Compound, Case, Method, Remark, Log10 of the uptake rate on H-terminated SiGe over that on SiOCH (150 °C)
"Si0.5Ge0.5(100)-(2×1), with one H on each dimer atom versus methylated amorphous SiO2 (a model of SiOCH), with 2.8 Si-CH3 and 1.4 OH per nm²", "initial uptake of tricarbonyl(2,3-dimethylbutadiene)ruthenium with no inhibitor, p_precursor = 10 Pa", transition-state theory on ωB97M-V//r2SCAN+rVV10 (no better than guessing on published processes), "r2SCAN+rVV10 missed its lab check on sticking probabilities; first steps on ideal surfaces, not a film's selectivity; one patch of a glass that a learned potential made; the slab may have a lower form; this approach missed its lab check on selectivity; uptake on H-terminated SiGe may be too low; uptake on SiOCH may be too low", -3.5